Computed values

crystal, system, theory, remark, result
amorphous HfO2 surface with an OH density of 6.7 nm⁻², "reaction O-H* + MoCp2H2 → O-MoH2(C5H5)* + CpH (MoCp2H2 = bis(cyclopentadienyl)dihydridomolybdenum), cell footprint 1.19 nm², gas pressure set to 10 Pa", transition-state theory on r2SCAN+rVV10, this method missed its lab check on sticking probabilities; an upper limit; one patch of a glass that a learned potential made, "log10 of the net rate per site in s⁻¹ at 150 °C, ignoring competing reactions -12.4; log10 of the net rate per site in s⁻¹ at 250 °C, ignoring competing reactions -9.0; log10 of the net rate per site in s⁻¹ at 350 °C, ignoring competing reactions -7.8; log10 of the net rate per site in s⁻¹ at 450 °C, ignoring competing reactions -6.9"
TiN(100) (clean surface), "reaction 2 C2H5S* → C4H10S* + S* at a full inhibitor layer of ethanethiol (bound by EtSH → C2H5S* + ½ H2; 5.0 per nm²), 1.78 nm² surface unit cell", transition-state theory on rev-vdW-DF2//r2SCAN+rVV10, "r2SCAN+rVV10 missed its lab check on layers' densities and losses; other bonds change too; the loss may only thin the layer; the product can fall back, so it assumes a further step that takes 1 s; the products may lie far above their lowest places; with estimated vibrations", "log10 of the net rate per site in s⁻¹ at 150 °C, ignoring competing reactions -3.7; log10 of the net rate per site in s⁻¹ at 250 °C, ignoring competing reactions -1.6; log10 of the net rate per site in s⁻¹ at 350 °C, ignoring competing reactions -1.3; log10 of the net rate per site in s⁻¹ at 450 °C, ignoring competing reactions -1.2"
bare W(110), "reaction Mo(cht)(CO)3 → C10H7MoO3* + H* (by C-H scission; Mo(cht)(CO)3 = tricarbonyl(cycloheptatriene)molybdenum) at a full inhibitor layer of aniline (bound by aniline → C6H6N* + ½ H2; 2.7 per nm²), less one molecule per cell,, 1.48 nm² cell, gas at 10 Pa", transition-state theory on r2SCAN+rVV10, not checked against measurements; assumes that the H is carried off; with estimated vibrations, "log10 of the net rate per site in s⁻¹ at 150 °C, ignoring competing reactions 4.2; log10 of the net rate per site in s⁻¹ at 250 °C, ignoring competing reactions 4.1; log10 of the net rate per site in s⁻¹ at 350 °C, ignoring competing reactions 4.1"
"bare cubic TaN(100), distorted", "reaction HfCl4 → HfCl3* + Cl* at a full inhibitor layer of aniline (bound by aniline → C6H6N* + ½ H2; 3.9 per nm²), less one molecule per cell,, cell footprint 1.54 nm², gas pressure set to 10 Pa", transition-state theory on r2SCAN+rVV10, "not checked against measurements; its electronic state is in doubt; the ideal slab's distortion is peculiar to this cell; the product can fall back, so it assumes a further step that takes 1 s; with estimated vibrations", "log10 of the net rate per site in s⁻¹ at 150 °C, ignoring competing reactions -0.3; log10 of the net rate per site in s⁻¹ at 250 °C, ignoring competing reactions -0.3; log10 of the net rate per site in s⁻¹ at 350 °C, ignoring competing reactions -0.2"
"a-Ta2O5 (4.7 OH nm⁻²) holding the O-Ru(C5H5)* left by the reaction of bis(cyclopentadienyl)ruthenium with O-H*, which releases cyclopentadiene", "reaction Ru(C5H5)* + H2 → RuH(C5H5)* + H* (with that H on an atom that held the fragment), cell footprint 1.27 nm², gas pressure set to 10 Pa", transition-state theory on r2SCAN+rVV10, "not checked against measurements; a bond of the adsorbed molecule is much longer than in the gas; one patch of a glass that a learned potential made; the adsorbed and transition states count from slightly different forms of the surface; the product can fall back, so it assumes a further step that takes 1 s; the slab has a lower form", "log10 of the net rate per site in s⁻¹ at 150 °C, ignoring competing reactions -11.3; log10 of the net rate per site in s⁻¹ at 250 °C, ignoring competing reactions -11.1; log10 of the net rate per site in s⁻¹ at 350 °C, ignoring competing reactions -11.0; log10 of the net rate per site in s⁻¹ at 450 °C, ignoring competing reactions -10.9"
amorphous Al2O3 surface with an OH density of 7.2 nm⁻², "reaction O-H* + Mo(NtBu)2(NMe2)2 → O-Mo(NtBu)2(NMe2)* + HNMe2 (Mo(NtBu)2(NMe2)2 = bis(tert-butylimido)bis(dimethylamido)molybdenum) at a full inhibitor layer of ethanol (bound by EtOH + OH* → C2H5O* + H2O; 5.4 per nm²), less one molecule per cell,, cell footprint 1.11 nm², gas pressure set to 10 Pa", transition-state theory on rev-vdW-DF2//r2SCAN+rVV10, "not checked against measurements; crowded by its periodic images; from a constrained structure, not a true saddle; one patch of a glass that a learned potential made; the slab has a lower form; the top may be a constrained point on the way into the layer; with estimated vibrations", "log10 of the net rate per site in s⁻¹ at 150 °C, ignoring competing reactions -23.2; log10 of the net rate per site in s⁻¹ at 250 °C, ignoring competing reactions -19.8; log10 of the net rate per site in s⁻¹ at 350 °C, ignoring competing reactions -17.6"
bare Ru(0001), "reaction [C6H6N]* + HfCp2Me2 → Me* + [C6H6N]Hf(C5H5)2Me* (HfCp2Me2 = bis(cyclopentadienyl)dimethylhafnium) at a full inhibitor layer of aniline (bound by aniline → C6H6N* + ½ H2; 1.9 per nm²), less one molecule per cell,, 1.57 nm² cell, gas at 10 Pa", transition-state theory on r2SCAN+rVV10, "not checked against measurements; from a constrained structure, not a true saddle; the product can fall back, so it assumes a further step that takes 1 s; with estimated vibrations", "log10 of the net rate per site in s⁻¹ at 150 °C, ignoring competing reactions 2.5; log10 of the net rate per site in s⁻¹ at 250 °C, ignoring competing reactions 2.6; log10 of the net rate per site in s⁻¹ at 350 °C, ignoring competing reactions 0.9"
hydroxylated hexagonal La2O3(0001) (10.0 OH/nm²), "reaction Ru(tmm)(CO)3 → RuC7H6O3* (in which the surface's O-H bond parts; Ru(tmm)(CO)3 = tricarbonyl(trimethylenemethane)ruthenium) at a full inhibitor layer of aniline (bound by aniline + OH* → C6H6N* + H2O; 3.3 per nm²), less one molecule per cell,, cell footprint 1.20 nm², gas pressure set to 10 Pa", transition-state theory on r2SCAN+rVV10, "not checked against measurements; other bonds change too; the product can fall back, so it assumes a further step that takes 1 s; the slab has a lower form; the surface has many forms, and lower ones may exist; with estimated vibrations", "log10 of the net rate per site in s⁻¹ at 150 °C, ignoring competing reactions -7.6; log10 of the net rate per site in s⁻¹ at 250 °C, ignoring competing reactions -9.1; log10 of the net rate per site in s⁻¹ at 350 °C, ignoring competing reactions -10.0"
"hydroxylated rutile SnO2(110), with 4.7 terminal OH and 4.7 bridging OH per nm²", "reaction O-[C3H9Si]* + Hf(NMe2)4 → O-Hf(NMe2)3* + [C3H9Si]NMe2 (Hf(NMe2)4 = tetrakis(dimethylamido)hafnium) at a full inhibitor layer of (dimethylamino)trimethylsilane (bound by SiMe3(NMe2) + H* → SiC3H9* + C2H7N; 2.3 per nm²), less one molecule per cell,, 1.29 nm² cell, gas at 10 Pa", transition-state theory on HSE06-D3(BJ)//r2SCAN+rVV10, "not checked against measurements; from a constrained structure, not a true saddle; other bonds change too; sensitive to the slab's thickness; with estimated vibrations", "log10 of the net rate per site in s⁻¹ at 150 °C, ignoring competing reactions -30.4; log10 of the net rate per site in s⁻¹ at 250 °C, ignoring competing reactions -25.6; log10 of the net rate per site in s⁻¹ at 350 °C, ignoring competing reactions -22.3"
"hydroxylated wurtzite ZnO(0001), with 5.6 bridging OH per nm²", "reaction C6H6N* + H* → aniline at a full inhibitor layer of aniline (bound by aniline + OH* → C6H6N* + H2O; 4.9 per nm²), 1.44 nm² cell", transition-state theory on r2SCAN+rVV10, this method missed its lab check on layers' densities and losses; the initial surface has a lower form; the loss may only thin the layer; the polar slab has an unscreened field, "log10 of the net rate per site in s⁻¹ at 150 °C, ignoring competing reactions -7.7; log10 of the net rate per site in s⁻¹ at 250 °C, ignoring competing reactions -3.7; log10 of the net rate per site in s⁻¹ at 350 °C, ignoring competing reactions -1.0; log10 of the net rate per site in s⁻¹ at 450 °C, ignoring competing reactions 0.9"
β-Si3N4(0001) slab with coverages of 6.0 nm⁻² for Si-H and 6.0 nm⁻² for NH, "reaction Si-H* + Ru(tmm)(CO)3 → Si-Ru(CO)3(tmm·H)* (Ru(tmm)(CO)3 = tricarbonyl(trimethylenemethane)ruthenium), cell footprint 1.50 nm², gas pressure set to 10 Pa", transition-state theory on ωB97M-V//r2SCAN+rVV10, "r2SCAN+rVV10 missed its lab check on sticking probabilities; from a constrained structure, not a true saddle; the product can fall back, so it assumes a further step that takes 1 s; with estimated vibrations", "log10 of the net rate per site in s⁻¹ at 150 °C, ignoring competing reactions -27.5; log10 of the net rate per site in s⁻¹ at 250 °C, ignoring competing reactions -22.6; log10 of the net rate per site in s⁻¹ at 350 °C, ignoring competing reactions -19.2; log10 of the net rate per site in s⁻¹ at 450 °C, ignoring competing reactions -16.9"
pristine Cu(111), "reaction [C4H9S]* + AlH3(NMe3) → H* + [C4H9S]AlH2(NMe3) (AlH3(NMe3) = trihydrido(trimethylamine)aluminium) at a full inhibitor layer of butanethiol (bound by BuSH → C4H9S* + ½ H2; 6.1 per nm²), less one molecule per cell,, cell footprint 1.48 nm², gas pressure set to 10 Pa", transition-state theory on rev-vdW-DF2//r2SCAN+rVV10, "not checked against measurements; from a constrained structure, not a true saddle; the top may be a constrained point on the way into the layer; with estimated vibrations", "log10 of the net rate per site in s⁻¹ at 150 °C, ignoring competing reactions -2.8; log10 of the net rate per site in s⁻¹ at 250 °C, ignoring competing reactions -2.3; log10 of the net rate per site in s⁻¹ at 350 °C, ignoring competing reactions -2.0"
pristine Co(0001), "reaction HfCl4 → HfCl3* + Cl* at a full inhibitor layer of trimethoxy(propyl)silane (bound by Si(nPr)(OMe)3 → SiC6H15O3* + ½ H2; 1.4 per nm²), less one molecule per cell,, cell footprint 1.47 nm², gas pressure set to 10 Pa", transition-state theory on r2SCAN+rVV10, "not checked against measurements; from a constrained structure, not a true saddle; the product can fall back, so it assumes a further step that takes 1 s; with estimated vibrations", "log10 of the net rate per site in s⁻¹ at 150 °C, ignoring competing reactions 0.2; log10 of the net rate per site in s⁻¹ at 250 °C, ignoring competing reactions 0.4; log10 of the net rate per site in s⁻¹ at 350 °C, ignoring competing reactions 0.5"
"native oxide of molybdenum, modeled as amorphous MoO3 with 4.1 OH per nm²", "reaction MoCl5 → MoCl4* + Cl* at a full inhibitor layer of butylphosphonic acid (bound by BuPO3H2 + OH* → PC4H10O3* + H2O; 3.4 per nm²), cell footprint 1.46 nm², gas pressure set to 10 Pa", transition-state theory on HSE06-D3(BJ)//r2SCAN+rVV10, "not checked against measurements; a lower path may exist; a product has no bond to the surface, and might desorb; a structure isn't fully relaxed; a surface atom is drawn up, over an unknown barrier; from a constrained structure, not a true saddle; its electronic state is in doubt; may be too low, as electrons probably enter the slab's coarsely sampled conduction band; one patch of a glass that a learned potential made; the product can fall back, so it assumes a further step that takes 1 s; with estimated vibrations", "log10 of the net rate per site in s⁻¹ at 250 °C, ignoring competing reactions -1.8; log10 of the net rate per site in s⁻¹ at 400 °C, ignoring competing reactions -4.4; log10 of the net rate per site in s⁻¹ at 550 °C, ignoring competing reactions -6.1"
bare Mo(110), "reaction MoO2Cl2 → MoOCl2* + O* at a full inhibitor layer of (dimethylamino)dimethyl(octyl)silane (bound by SiMe2(nOct)(NMe2) → SiC12H28N* + ½ H2; 2.6 per nm²), 1.54 nm² cell, gas at 10 Pa", transition-state theory on optB88-vdW//r2SCAN+rVV10, "not checked against measurements; from a constrained structure, not a true saddle; other bonds change too; the adsorbed precursor is ionized, so this holds only at about one per cell; the top may be a constrained point on the way into the layer; with estimated vibrations", "log10 of the net rate per site in s⁻¹ at 250 °C, ignoring competing reactions 3.3; log10 of the net rate per site in s⁻¹ at 400 °C, ignoring competing reactions 2.8; log10 of the net rate per site in s⁻¹ at 550 °C, ignoring competing reactions 2.2"
amorphous SiO2 surface with an OH density of 4.1 nm⁻², "reaction O-H* + MoCl5 → O-MoCl4* + HCl at a full inhibitor layer of (dimethylamino)dimethyl(octyl)silane (bound by SiMe2(nOct)(NMe2) + H* → SiC10H23* + C2H7N; 2.8 per nm²), less one molecule per cell,, cell footprint 1.45 nm², gas pressure set to 10 Pa", transition-state theory on r2SCAN+rVV10, not checked against measurements; one patch of a glass that a learned potential made; the reference layer relaxed to a lower form; the slab has a lower form; with estimated vibrations, "log10 of the net rate per site in s⁻¹ at 250 °C, ignoring competing reactions -1.1; log10 of the net rate per site in s⁻¹ at 400 °C, ignoring competing reactions -1.4; log10 of the net rate per site in s⁻¹ at 550 °C, ignoring competing reactions -1.5"
TiC(100) (clean surface), "reaction [C4H9S]* + Hf(NMe2)4 → NMe2* + [C4H9S]Hf(NMe2)3 (Hf(NMe2)4 = tetrakis(dimethylamido)hafnium) at a full inhibitor layer of butanethiol (bound by BuSH → C4H9S* + H*; 2.5 per nm²), cell footprint 1.21 nm², gas pressure set to 10 Pa", transition-state theory on rev-vdW-DF2//r2SCAN+rVV10, "not checked against measurements; from a constrained structure, not a true saddle; the separated products may be too high; the true top may be higher; with estimated vibrations", "log10 of the net rate per site in s⁻¹ at 150 °C, ignoring competing reactions -12.1; log10 of the net rate per site in s⁻¹ at 250 °C, ignoring competing reactions -10.8; log10 of the net rate per site in s⁻¹ at 350 °C, ignoring competing reactions -10.0"
"Co native oxide surface model: wurtzite CoO(0001), 5.7 OH/nm², all bridging", "reaction O-H* + SiMe2(NMe2)2 → O-SiMe2(NMe2)* + HNMe2 (SiMe2(NMe2)2 = bis(dimethylamino)dimethylsilane), cell footprint 1.40 nm², gas pressure set to 10 Pa", transition-state theory on rev-vdW-DF2//r2SCAN+rVV10, this method missed its lab check on sticking probabilities; a lower path may exist; includes a rearrangement of the surface; this method nearly closes the oxide's gap; with estimated vibrations, "log10 of the net rate per site in s⁻¹ at 150 °C, ignoring competing reactions -4.9; log10 of the net rate per site in s⁻¹ at 250 °C, ignoring competing reactions -4.6; log10 of the net rate per site in s⁻¹ at 350 °C, ignoring competing reactions -4.3; log10 of the net rate per site in s⁻¹ at 450 °C, ignoring competing reactions -4.1"
bare WC(0001) with W termination, "reaction Hf(NMe2)4 → C8H23HfN4* + H* (by C-H scission; Hf(NMe2)4 = tetrakis(dimethylamido)hafnium) at a full inhibitor layer of aniline (bound by aniline → C6H6N* + ½ H2; 3.4 per nm²), less one molecule per cell,, cell footprint 0.88 nm², gas pressure set to 10 Pa", transition-state theory on rev-vdW-DF2//r2SCAN+rVV10, not checked against measurements; assumes that the H is carried off; crowded by its periodic images; the layer has a lower form; with estimated vibrations, "log10 of the net rate per site in s⁻¹ at 150 °C, ignoring competing reactions 1.4; log10 of the net rate per site in s⁻¹ at 250 °C, ignoring competing reactions -0.2; log10 of the net rate per site in s⁻¹ at 350 °C, ignoring competing reactions -1.3"
bare Si-Co-Si-terminated CoSi2(111) surface, "reaction [C6H6N]* + MoCl5 → Cl* + [C6H6N]MoCl4 at a full inhibitor layer of aniline (bound by aniline → C6H6N* + H*; 3.6 per nm²), less one molecule per cell,, cell footprint 1.10 nm², gas pressure set to 10 Pa", transition-state theory on r2SCAN+rVV10, "not checked against measurements; from a constrained structure, not a true saddle; with estimated vibrations", "log10 of the net rate per site in s⁻¹ at 250 °C, ignoring competing reactions 0.1; log10 of the net rate per site in s⁻¹ at 400 °C, ignoring competing reactions 4.0; log10 of the net rate per site in s⁻¹ at 550 °C, ignoring competing reactions 4.0"
"amorphous WO3 with 4.1 OH per nm² (a model of tungsten's native oxide), carrying the product of O-H* + MoCp2H2 → O-MoH2(C5H5)* + CpH", "reaction MoH2(C5H5)* + H2 → MoH3(C5H5)* + H* (with that H on an atom that held the fragment), cell footprint 1.46 nm², gas pressure set to 10 Pa", transition-state theory on r2SCAN+rVV10, "not checked against measurements; a higher saddle may lie on the way; an unconfirmed saddle; its electronic state is in doubt; one patch of a glass that a learned potential made; the product can fall back, so it assumes a further step that takes 1 s", "log10 of the net rate per site in s⁻¹ at 150 °C, ignoring competing reactions -7.4; log10 of the net rate per site in s⁻¹ at 250 °C, ignoring competing reactions -8.0; log10 of the net rate per site in s⁻¹ at 350 °C, ignoring competing reactions -8.4; log10 of the net rate per site in s⁻¹ at 450 °C, ignoring competing reactions -8.7"